Simulation summary

Q: What does HSE06 + SOC give for InAs/In$_{0.25}$Al$_{0.75}$As$_{0.25}$Sb$_{0.75}$, coherently strained to (001)-oriented In$_{0.875}$Al$_{0.125}$As?
A: The E$_{c}$(In$_{0.25}$Al$_{0.75}$As$_{0.25}$Sb$_{0.75}$) - E$_{c}$(InAs) is 1.34 eV, the E$_{v}$(InAs) - E$_{v}$(In$_{0.25}$Al$_{0.75}$As$_{0.25}$Sb$_{0.75}$) is -0.250 eV, the calculated bandgap of InAs is 0.308 eV and the calculated bandgap of In$_{0.25}$Al$_{0.75}$As$_{0.25}$Sb$_{0.75}$ is 1.40 eV.

Q: What does r2SCAN+rVV10 with HSE06 band edges give for Pnma BaSi2O5(100) on F-43m ZnS(111)A?
A: The E$_{v}$(BaSi$_{2}$O$_{5}$) - E$_{v}$(ZnS) is -1.62 eV and the E$_{c}$(BaSi$_{2}$O$_{5}$) - E$_{c}$(ZnS) is 1.65 eV.

Q: What does r2SCAN+rVV10 give for cuprite Cu$_{2}$O(110) deposited on cubic Si(110), fit 2?
A: The work of interfacial separation is 2.11 J/m^2, the d$_{min}$ (film–substrate) is 1.73 Å and the interface dipole (ID) is -0.815 eV.

Task: estimate the r2SCAN+rVV10 result for cubic BaO(100) deposited on orthorhombic CsO(011), fit 2.
Answer: work of interfacial separation 0.217 J/m^2, d$_{min}$ (film–substrate) 3.42 Å and interface dipole (ID) 0.500 eV

Task: estimate the DFT (r2SCAN) result for a (01$\bar{1}$5) slab of TaW$_{2}$B$_{6}$ (tantalum tungsten boride) (space group No. 166).
Answer: γ$_{surf}$ 2.36 J/m^2

Task: estimate the r2SCAN+rVV10 result for cubic NaCl(110) deposited on orthorhombic La$_{3}$TaO$_{7}$(001), fit 2.
Answer: d$_{min}$ (film–substrate) 2.37 Å and interface dipole (ID) 0.667 eV

Task: estimate the r2SCAN+rVV10 with HSE06 band edges result for cubic In$_{2}$O$_{3}$(100) contacted by B1 NdSb(100) (remark: this method failed a lab check: a barrier's change between two metals on one substrate; 4f levels left out).
Answer: φ$_{Bn}$ -0.644 eV and φ$_{Bp}$ 3.25 eV

Q: What does DFT (r2SCAN) give for HfGa$_{10}$La$_{10}$Sr$_{2}$SiO$_{36}$ (space group No. 143)?
A: The formation enthalpy is -3.02 eV atom⁻¹.

Q: What does r2SCAN+rVV10 give for I4/mcm TiSb2(110) on C2/c SrSiO3(10-1) (remark: this method failed a lab check: work of separation)?
A: The work of interfacial separation is 0.842 J/m^2.

Task: estimate the r2SCAN+rVV10 result for hexagonal Nb$_{3}$Te$_{4}$(11$\bar{2}$0) deposited on monoclinic V$_{2}$O$_{5}$(001).
Answer: d$_{min}$ (film–substrate) 1.97 Å and interface dipole (ID) -2.81 eV

Task: estimate the r2SCAN+rVV10 result for Cd$_{3}$Sr$_{5}$Sb$_{3}$F$_{7}$ (space group No. 129).
Answer: average volume per atom 20.9 Å³ per atom

Q: What does DFT (r2SCAN) give for Hf$_{6}$BSb$_{2}$(10$\bar{1}$0) surface (space group No. 189)?
A: The work function is 4.05 eV.

Task: estimate the r2SCAN+rVV10 result for F-43m GaSb(110) on Cmce LaOS(201).
Answer: work of interfacial separation 0.703 J/m^2, d$_{min}$ (film–substrate) 1.88 Å and interface dipole (ID) 1.30 eV

In experiments on the interface of HfO2 with ZnO, the conduction band offset is 2.29 eV (HfO2's edge is the higher).
Task: estimate the r2SCAN+rVV10 with HSE06 band edges result for the hexagonal ZnO(10$\bar{1}$0)/t-HfO$_{2}$(001) interface.
Answer: E$_{v}$(ZnO) - E$_{v}$(HfO$_{2}$) 1.36 eV and E$_{c}$(ZnO) - E$_{c}$(HfO$_{2}$) -2.42 eV

Q: What does r2SCAN+rVV10 with HSE06 band edges give for Pnma CaSnO3(010) on Fd-3m Co3O4(100)?
A: The E$_{v}$(CaSnO$_{3}$) - E$_{v}$(Co$_{3}$O$_{4}$) is -1.21 eV and the E$_{c}$(CaSnO$_{3}$) - E$_{c}$(Co$_{3}$O$_{4}$) is -0.204 eV.

Q: What does DFT (r2SCAN) give for the Au$_{3}$Sr–a-ZrO$_{2}$ interface (remark: a learned potential made the glass; this method failed a lab check: effective work function on HfO₂)?
A: The effective gate work function φ$_{m}$,eff is 3.76 eV.